First-principles data

Formula, Symmetry, System, Theory, Remark, Result, experiment
hexagonal strontium monoxide (SrO), "P63/mmc, #194", -, HSE06 hybrid DFT, -, calculated band gap E_g 4.52 eV, "SrO (phase not stated): band gap = 5.7 eV (indirect, approximate)"
monoclinic C8H20AsLiO4, "C2/c, #15", pressure: 3 GPa, HSE06+D3(BJ), -, calculated band gap E_g 1.14 eV, -
tetragonal Nb2Al, "I4/mmm, #139", -, PET-OMat-S (machine-learned potential), -, shear modulus (VRH average) 59.95 GPa; E_Hill 158.4 GPa; elastic modulus C11 209.9 GPa; elastic modulus C12 149.9 GPa; elastic modulus C13 98.53 GPa; elastic modulus C33 220.3 GPa, -
W2VReS8, Imm2, -, DFT (PBEsol), -, hole eff. mass (directional harmonic avg.) 0.795 m_e, -
CsKNH5, Cm, -, DD-RSH-CAM, -, calculated min. direct gap 6.040 eV, -
hexagonal Ag9InSn2, "P-6m2, #187", (0001) plane strained biaxially by +3%, DFT (PBEsol), -, calculated band gap E_g 0.00 eV, -
monoclinic Ag4Cd2SnGeS8, "Pm, #6", pressure: 1.5 GPa, HSE06 hybrid DFT, -, calculated band gap E_g 1.65 eV, -
MnRh2Se4, C2/m, -, DFT (PBEsol), -, net spin moment 0.62 μ_B/atom, -
cubic ReNiSn, "P-43m, #215", pressure: 5 GPa, PBEsol+DMFT, -, max. long-lived d moment (PM state) 0.058 μ_B; max. d-shell μ_inst 1.021 μ_B; m*/m_band 1.075, -
monoclinic Ba2LaTaO6, "C2/m, #12", -1% uniaxial strain parallel to [100], r2SCAN meta-GGA, -, average volume per atom 16.1 A^3/atom, -
trigonal ScGaN2, "P-3m1, #164", same cell size and shape as InGaN2, DFT (PBEsol), -, strong-absorption edge at α = 10 × 10⁴ cm⁻¹ 1.925 eV; optical reflectance for 589 nm light 34.37 %; refractive index at a wavelength of 589 nm 3.711; optical constant k at λ = 589 nm 0.650; refractive index at a wavelength of 193 nm 2.290; optical constant k at λ = 193 nm 2.319, -
tetragonal CrAl8, "I4/mmm, #139", -, SevenNet-0 (machine-learned potential), -, average volume per atom 15.3 A^3/atom, -
orthorhombic LaGd5IrSe2, "Amm2, #38", -, BEEF-vdW, doubtful: it includes the strain energy of another functional's geometry, heat of formation -0.87 eV per atom, -
Sc2O3, P63/mmc, -, DFT (PBEsol), -, calculated band gap E_g 3.03 eV, Sc2O3 (Ia-3): band gap = 6.0 eV (approximate)
CuZnGa2, Cmcm, "-3% biaxial strain in the (010) plane, other dimensions held", HSE06 hybrid DFT, -, calculated band gap E_g 0.00 eV, -
rhombohedral Y3AlTe6, "R-3, #148", -, HSE06 hybrid DFT, -, calculated band gap E_g 1.06 eV, -
MgMn2Zn3S2Se4, Cm, on the lattice of MgZn3Cd2S2Se4, DFT (PBEsol), -, net spin moment 0.83 μ_B/atom, -
NiPd5In4, C2/m, -, r2SCAN+rVV10, -, heat of formation -0.32 eV per atom, -
trigonal Hf3TiC2S2, "P-3m1, #164", -, r2SCAN meta-GGA, -, unit-cell edge length a 3.336 Å; lattice parameter c 23.62 Å; crystallographic density D_x 9.793 g cm⁻³; mean NN distance 2.344 Å; minimum first-shell coordination distance d_min of Ti 2.201 Å; maximum first-shell bond length around titanium 2.201 Å, -
CS2, P42/mnm, at 4 GPa, rSCAN, -, calculated band gap E_g 2.32 eV, -
tetragonal Ba2Ag4Sn3As, "P-4m2, #115", -, GAM, -, average DOS within approximately ±0.2 eV of the Fermi level 0.565 states/eV per atom, -
hexagonal dihafnium sulfide (Hf2S), "P63/mmc, #194", -2.4% uniaxial strain parallel to [1-100], AM05, doubtful, average DOS within approximately ±0.2 eV of the Fermi level 0.494 states/eV per atom, -
trigonal VTa2TiN4, "P3m1, #156", -, r2SCAN meta-GGA, -, average volume per atom 10.0 A^3/atom, -
rhombohedral Sc4Ag2InAl, "R-3m, #166", -, BEEF-vdW, -, average volume per atom 21.1 A^3/atom, -